Calculated properties

Calculations on Cd₂P₂Se₆ (space group R3̄) with rev-vdW-DF2 yield a magnetic moment of 0.00 μB/atom. Calculations on Rb₁₁Ag₃O₅ (space group R3m) with r2SCAN+rVV10 yield a magnetic moment of 0.00 μB/atom. Calculations on CdZnSi2As2P2 (space group P1) with r2SCAN meta-GGA yield a magnetic moment of 0.00 μB/atom. With r2SCAN+rVV10, we obtain for Pr₂Sn₂O₇ pyrochlore (remark: 4f moments left out) a magnetic moment of 0.00 μB/atom. With r2SCAN meta-GGA, we obtain for NpMn₂ (space group Fd3̄m) (remark: the magnetic order is undecided) a magnetic moment of 0.62 μB/atom. In the lab, it shows a saturation moment per atom of 0.13 μB (cubic Laves phase (MgCu2 type), magnetization). Calculations on Th₂SiH₂S (space group P3̄m1) with r2SCAN meta-GGA yield a magnetic moment of 0.00 μB/atom. With r2SCAN meta-GGA, we obtain for NaScZr₄Co₄Bi₄Te₂ (space group P3m1) a magnetic moment of 0.00 μB/atom. With r2SCAN meta-GGA, we obtain for BaGe (space group Cmcm) a magnetic moment of 0.00 μB/atom. With r2SCAN+rVV10, we obtain for Sr₃NdO₄ (space group Pm3̄m) (remark: 4f moments left out) a magnetic moment of 0.00 μB/atom. With DFT (PBEsol), we obtain for ScNb₅C₆ (space group C2/m) a magnetic moment of 0.00 μB/atom. Calculations on TiFe8Ru2Si9 (space group R-3m) with DFT (PBEsol) yield a magnetic moment of 0.00 μB/atom. With r2SCAN meta-GGA, we obtain for InGa3Sb4 (space group P-43m) a magnetic moment of 0.00 μB/atom. Calculations on CoRu₃Sb₉Te₃ (space group R3) with r2SCAN meta-GGA yield a magnetic moment of 0.00 μB/atom. With r2SCAN+U, we obtain for calciotantite (CaTa₄O₁₁) a magnetic moment of 0.00 μB/atom. Calculations on AlHfBO₅ (space group C2/c) with r2SCAN meta-GGA yield a magnetic moment of 0.00 μB/atom. With r2SCAN+U, we obtain for MnFe3(PO4)4 (space group Pc) a magnetic moment of 0.00 μB/atom. With r2SCAN meta-GGA, we obtain for MgAl₃Si₅ (space group P4̄3m) a magnetic moment of 0.00 μB/atom. Calculations on Cu₃TaSe₂S₂ (space group Cmm2) with r2SCAN meta-GGA yield a magnetic moment of 0.00 μB/atom. With r2SCAN meta-GGA, we obtain for Tm₃S₂ (space group P3̄m1) (remark: 4f moments left out; the magnetic order is undecided) a magnetic moment of 0.09 μB/atom. Calculations on CuNb2O6 (space group P222) with r2SCAN+U (remark: the magnetic order is undecided) yield a magnetic moment of 0.06 μB/atom. With HSE06 hybrid DFT, we obtain for YTa₇O₁₉ (space group Pm) a magnetic moment of 0.00 μB/atom. Calculations on Au₄Al₃ (space group Im3̄m) with DFT (PBEsol) yield a magnetic moment of 0.00 μB/atom. With r2SCAN meta-GGA, we obtain for Mn₃Fe₃GaSiB (space group P6̄) a magnetic moment of 1.74 μB/atom. Calculations on MgPtGe (space group Pnma) with r2SCAN meta-GGA yield a magnetic moment of 0.00 μB/atom.